Calculated properties

We ran DD-RSH-CAM on ZnSiSb2 [I-42d] (-0.5% biaxial strain in the (100) plane) and found that its calculated Eg is 1.06 eV.